DFT results

[r²SCAN+rVV10] TlSn2Br5 in I4/mcm: volume = 31 Å³ per atom
[r²SCAN+D4] AlGeSe in R-3m, rhombohedral: volume = 24 Å³ per atom
[DFT-PBEsol] Zr3TiN4 in R-3m, rhombohedral: volume = 11 Å³ per atom
[DFT-r2SCAN] Ca2BeN2 in C2/m, monoclinic: volume = 14 Å³ per atom
[r²SCAN+rVV10] Sc5W2C7 in Cmmm, orthorhombic: volume = 12 Å³ per atom
[DFT-r2SCAN] SrAgGe2 in Pnma, orthorhombic: volume = 23 Å³ per atom
[DFT-r2SCAN] PrY3Bi8Ta4O28 in P2/m, monoclinic: volume = 15 Å³ per atom
[r²SCAN+rVV10] TlTa2S4 in Imm2, orthorhombic: volume = 22 Å³ per atom